Crystal	Space group	Case	Functional	Remark	Result	experiment
tetragonal AlB2Rh2	No. 139	-	MACE-MPA-0 (machine-learned potential)	-	cell volume per atom 11.0 Å³/atom	-
K2NbAsO6	Fm-3m	-	HSE06 hybrid DFT	-	computed bandgap 3.40 eV	-
InSbS3	C2/m	-	rVV10	-	formation energy from the elements -0.46 eV per atom	-
hexagonal Co2MoRu3	No. 187	-	r2SCAN meta-GGA	without LO-TO splitting	ω_max(Γ) 258 1/cm	-
rhombohedral Ru	No. 166	-	r2SCAN meta-GGA	-	cell parameter a 2.699 angstrom; c-axis length 19.30 angstrom; crystal density 12.40 g cm⁻³; mean nearest-neighbour distance 2.625 angstrom	Ru (hcp, P63/mmc): density 12.4 g/cm³ (293 K)
rock salt CNb	No. 225	ε_[111] = +2.25%, uniaxial	PET-MAD-S 1.6 (machine-learned potential)	-	ΔE vs. the undeformed cell 3.136 meV atom⁻¹; uniaxial stress (+ tensile, − compressive) 4.293 GPa	-
PdIn	Pm-3m	-	HSE06 hybrid DFT	without LO-TO splitting	ω_max(Γ) 139 1/cm	-
tetragonal BaN2Zr	No. 129	under an applied pressure of 4 GPa	BLYP	without LO-TO splitting	ω_max(Γ) 696 1/cm	-
trigonal AlAs2In5P4	No. 156	ε_biax = +2.4% in the (0001) plane	HSE06 hybrid DFT	-	computed bandgap 1.14 eV	-
cubic InNb6Ta	No. 200	-	MS2	-	near-Fermi-level density of states (DOS, window half-width ≈ 0.2 eV) 0.929 states/eV per atom	-
cubic AlLu	No. 221	-	optB86b-vdW	without LO-TO splitting	ω_max(Γ) 234 1/cm	-
monoclinic Au2Br3IK6	No. 5	-	r2SCAN+D4	-	conduction-band effective mass 0.92 m_0	-
NbTe2H	R3m	-	rev-vdW-DF2	-	formation energy from the elements -0.48 eV per atom	-
monoclinic CNi2Si2Y2	No. 12	under an applied pressure of 1.5 GPa	HSE06 hybrid DFT	-	softest optical mode frequency at q = 0 (negative if unstable) 126.2 1/cm	-
monoclinic Ag2S3Si	No. 9	ε_[010] = -3%, uniaxial	r2SCAN meta-GGA	-	cell volume per atom 21.1 Å³/atom	-
tetragonal S3SeSi4Zr4	No. 107	-	r2SCAN meta-GGA	-	G_VRH 77.16 GPa; VRH-averaged elastic modulus E 190.1 GPa; maximum phonon frequency at Γ (simulation cell) 388.9 1/cm; alloy formation enthalpy from the P4/nmm parent compounds ZrSiS and ZrSiSe 10.62 meV atom⁻¹; Poisson's ratio (Hill) 0.232; polycrystalline longitudinal sound velocity 6.551 km/s	-